crystal & symmetry & theory & result \\
\hline
WIr5Ga4 & P4/mmm & DFT-r2SCAN & cell volume per atom 14.1 A^3/atom \\
Sr2ZnSnSe5 & Cmc21 & DFT-HSE06 & computed smallest valence-to-conduction band separation at the same k-point 0.64 eV; computed band-gap energy (incl. SOC) 0.58 eV; computed direct gap Eg,dir with spin-orbit coupling included 0.58 eV \\
MgFeGa4O8 & Cm & r2SCAN+U & pressure derivative of the band gap 25.1 meV/GPa; computed band gap volume deformation potential -4.73 eV; computed volume deformation potential of the minimum direct band gap -5.00 eV; d ln μ/d ln V of the magnetic moment μ 0.01; bulk modulus 188 GPa \\
NaLiPuCl6 & P-31c & r2SCAN+U & cell volume per atom 26.0 A^3/atom \\
CsNaPbO3 & Cmcm & DFT-r2SCAN & O 2p electron count per atom (filled states) 5.0; centroid of the occupied O 2p PDOS (E_VBM = 0) -1.38 eV \\
K2CuP4O12 & Cc & DFT-r2SCAN & net magnetization 0.05 μ_B/atom \\
C40 tantalum disilicide & P6222 & DFT-r2SCAN & imaginary part of the dielectric constant due to interband transitions at 0.5 eV 43; imaginary part of the dielectric constant due to interband transitions at 0.75 eV 12; imaginary part of the dielectric constant due to interband transitions at 1 eV 8.5; imaginary part of the dielectric constant due to interband transitions at 1.25 eV 13; imaginary part of the dielectric constant due to interband transitions at 1.5 eV 19; imaginary part of the dielectric constant due to interband transitions at 2 eV 15 \\
LaRhBi & Pnma & DFT-r2SCAN & interband ε2 averaged over 800–2500 nm 17 \\
Nb2CoPd & P4/mmm & DFT-r2SCAN & (ρλ)_max (worst transport axis) 11.8 ×10⁻¹⁶ Ω m² \\
Rb2NaUCl6 & P21/c & r2SCAN+U & centroid of the occupied Cl 3p PDOS (E_VBM = 0) -4.06 eV \\
Na3Mg2SbSe6 & C2/m & DFT-r2SCAN & ⟨q_Bader⟩(Na) 0.85 e; ⟨q_Bader⟩(Mg) 1.68 e; ⟨q_Bader⟩(Sb) 1.36 e; ⟨q_Bader⟩(Se) -1.21 e \\
BiMgSe2I & C2/m & r2SCAN+rVV10 & shortest Mg–Se distance 2.68 Å; shortest Bi–Se distance 2.71 Å; shortest Mg–I distance 2.87 Å \\
Y2AgGe3 & Fmmm & DFT-r2SCAN & CIE L* 78; redness (a*) -3; b* value 2; CIELAB chroma C* 3 \\
CaBi2UO8 & Cmmm & DFT-r2SCAN & heat of formation -2.19 eV atom⁻¹ \\
Zr2TiPd3 & Cmmm & DFT-r2SCAN & (ρλ)_max (worst transport axis) 22.8 ×10⁻¹⁶ Ω m²; spin polarization P of the electric current -2 % \\
ScMgZr & P4/nmm & DFT-r2SCAN & wavelength of the dip in reflectivity 440 nm; dip reflectance 55 % \\
CsAuUTe3 & Cmcm & r2SCAN+rVV10 & ρ_calc 7.49 g cm⁻³ \\
Y2Rh2Si3 & Cmcm & DFT-r2SCAN & cell volume per atom 17.5 A^3/atom \\
Ag3CuO2 & R-3m & DFT-r2SCAN & effective mass of electrons 1.00 m0 \\
Ti3TaSn2C2 & P3m1 & DFT-r2SCAN & cell volume per atom 15.0 A^3/atom \\
Bi2FeGaO6 & P21/c & r2SCAN+U shifted to the HSE06 gap & refractive index in the long-wavelength limit 2.48; electronic dielectric constant 6.16; index of refraction at 589 nm 2.61; optical birefringence (λ → ∞) 0.037; birefringence at a wavelength of 589 nm 0.043; Vd 14 \\
TaFeNiPt & Pmmm & DFT-r2SCAN & unscreened Drude plasma energy 3.43 eV; smallest eigenvalue of the unscreened plasma frequency tensor 2.39 eV; lowest bulk plasmon energy 16.05 eV; fraction of incident sunlight absorbed by an opaque specimen 40 %; T_vis of a 10 nm film 15 %; bandwidth of hyperbolic dispersion 0.00 eV \\
Sc2HfAu3 & Cmmm & DFT-r2SCAN & (ρλ)_max (worst transport axis) 10.7 ×10⁻¹⁶ Ω m² \\
La5In4Al & P4/mmm & DFT-r2SCAN & cell volume per atom 30.3 A^3/atom \\
TbIrSi3 & I4mm & DFT-r2SCAN & cell volume per atom 17.1 A^3/atom \\
Li8Sm7Ge10 & Cmmm & DFT-r2SCAN & density of states at the Fermi level 0.15 per eV per atom \\
Ca2ScPd5Zn2 & P4/mbm & DFT-r2SCAN & bandwidth of hyperbolic dispersion 0.00 eV; interband ε2 averaged over 800–2500 nm 42 \\
Ta5Mo4Pd & P4/mmm & DFT-r2SCAN & Ta 5d PDOS at EF (states/eV/Ta atom) 0.55; Mo 4d PDOS at EF (states/eV/Mo atom) 0.55; Pd 4d PDOS at EF (states/eV/Pd atom) 0.39 \\
Tl2CaHgF6 & P-1 & r2SCAN shifted to the HSE06 gap & refractive index in the long-wavelength limit 1.76; electronic dielectric constant 3.11; index of refraction at 589 nm 1.80; optical birefringence (λ → ∞) 0.012; birefringence at a wavelength of 589 nm 0.014; Vd 30 \\
CoSnS & P21/c & DFT-r2SCAN & mh* (⊥ ab plane) 0.35 m0; hole eff. mass (a direction) 0.45 m0; effective mass of holes in the b direction 0.50 m0 \\
Hf3Pd12Bi & P4/mmm & DFT-r2SCAN & 450 nm reflectance 62 %; 550 nm reflectance 59 %; 633 nm reflectance 56 %; 650 nm reflectance 56 % \\
Hf4AgAu & P4/mmm & DFT-r2SCAN & shear modulus μ 61.8 GPa; modulus of elasticity in tension 160 GPa; Poisson's ratio 0.30; ρ_calc 13.8 g cm⁻³; bulk modulus 131 GPa; universal anisotropy factor AU 0.64 \\